First-principles data

formula & symmetry & system & method & result \\
\hline
rock salt TmAs & No. 225 & (110) surface plane, terminated by half a plane of TmAs over TmAs & r2SCAN & scalar surface stress ½ Tr f (positive if tensile) 0.7 N/m \\
BaCuO$_{2}$ & No. 63 & (010) surface plane, terminated by O over Ba & r2SCAN & surface relaxation Δz of the outer O atoms (relative to the slab center, outward positive) -0.03 angstrom \\
Cs2Li3I5 & C2/m & (31-1) surface, ending in Li over Cs, from the bulk band edges & HSE06 & valence band maximum below the vacuum level 5.97 eV \\
CaHfTi$_{2}$O$_{7}$ & No. 2 & H$_{i}$ defect & HSE06 & (+/0) charge transition level above the VBM 3.86 eV; (+/0) charge transition level below the CBM 0.77 eV; (0/−) charge transition level above the VBM 4.12 eV; (0/−) charge transition level below the CBM 0.51 eV \\
bixbyite In$_{2}$O$_{3}$ & No. 206 & O$_{i}$-Si$_{In}$ & HSE06 & pairing energy (Fermi level at the host's own trapped hole's level, positive means attraction) 0.25 eV; pairing energy (Fermi energy at mid-gap, positive means attraction) 0.94 eV; pairing energy (Fermi energy at the conduction band edge, positive means attraction) 1.42 eV; pairing energy (neutral pair from neutral constituents, positive means attraction) 0.94 eV \\
CdIn$_{4}$As$_{4}$S & No. 160 & (11$\bar{2}$0) surface plane, terminated by CdIn$_{4}$As$_{4}$S over CdIn$_{4}$As$_{4}$S & r2SCAN+rVV10 & surface relaxation Δz of the outer Cd atoms (relative to the slab center, outward positive) -0.63 angstrom; surface relaxation Δz of the outer As atoms (relative to the slab center, outward positive) 0.32 angstrom; surface relaxation Δz of the outer In atoms (relative to the slab center, outward positive) -0.45 angstrom; surface relaxation Δz of the outer S atoms (relative to the slab center, outward positive) -0.14 angstrom \\
LaZnSn & P63/mmc & (10-14) surface, ending in Zn over Sn, Sn, Zn and 4 La & r2SCAN & scalar surface stress ½ Tr f (positive if tensile) 0.9 N/m \\
zinc blende CdSe & - & Se$_{Cd}$ defect, growth conditions giving the lowest defect formation energy & r2SCAN+rVV10 with HSE06 band edges & formation energy (E$_{F}$ = E$_{g}$/2) 1.47 eV \\